DFT results

When Cd3 Cu1 O8 (space group P-1) is calculated with r2SCAN+U, the formation enthalpy is -0.64 eV atom⁻¹.

We ran r2SCAN+rVV10 on Au1 Mn1 P1 Ti1 (space group P2_1/m) and found that its formation enthalpy is -0.79 eV atom⁻¹.

When ThB4C2 (space group I4/mmm) (no spin) is calculated with r2SCAN meta-GGA, the formation enthalpy is -0.20 eV atom⁻¹.

When S5 Sb1 Sc2 (space group P-1) is calculated with r2SCAN+rVV10, the formation enthalpy is -1.39 eV atom⁻¹.

When As1 La4 O2 (space group R-3m) is calculated with r2SCAN+rVV10, the formation enthalpy is -2.19 eV atom⁻¹.

When Cu3As2 (space group C2/m) is calculated with r2SCAN+rVV10, the formation enthalpy is 0.04 eV atom⁻¹.

When FeIn2Si (space group Cmcm) is calculated with r2SCAN meta-GGA, the formation enthalpy is 0.15 eV atom⁻¹.

When Al5 N4 (space group P3m1) is calculated with r2SCAN meta-GGA, the formation enthalpy is -1.42 eV atom⁻¹.

When Ga3 Lu1 O6 (space group Pbca) is calculated with r2SCAN meta-GGA, the formation enthalpy is -2.49 eV atom⁻¹.

We ran r2SCAN meta-GGA on Ga1 O2 Sr3 (space group I4mm) and found that its formation enthalpy is -2.08 eV atom⁻¹.

When Cu2 Ge2 Te3 (space group P3_1) is calculated with r2SCAN+rVV10, the formation enthalpy is -0.07 eV atom⁻¹.

When Mo1 N2 Zn1 (space group P6_3/mmc) is calculated with r2SCAN meta-GGA, the formation enthalpy is -0.41 eV atom⁻¹.